Calculated properties

formula, space group, case, theory, change in volume [%]
Al4C2Ge, R3m, at a pressure of 1.5 GPa, DFT-PBE, -1.547
Ti2MoN3, I4/mmm, at a pressure of 12 GPa, DFT-PBEsol, -3.420
AsAlO3, R3m, at a pressure of 1.5 GPa, DFT-PBE, -1.478
CuIn, R-3m, at a pressure of 20 GPa, DFT-PBE, -17.15
Na2La2SbCl5, I4/mmm, at a pressure of 8 GPa, PBE+D3(BJ), -19.94
BaCuSnO4, I4mm, at 5 GPa, DFT-PBEsol, -3.534
Pb3C2Ge, P3m1, at a pressure of 1 GPa, DFT (LDA), -1.841
Ba2N, R-3m, at a pressure of 0.5 GPa, DFT-PBE, -2.500
ordered W0.75Mo0.25O3, P4/mmm, at a pressure of 6 GPa, DFT (LDA), -2.229
CaCu5-type LaNi5, -, at a pressure of 16 GPa, DFT-PBEsol, -8.160
Mg5Zn3S8, R3m, at 2.5 GPa, DFT-PBE, -2.989
1T-HfSe2, P-3m1, at a pressure of 1 GPa, r2SCAN+D3(BJ), -3.000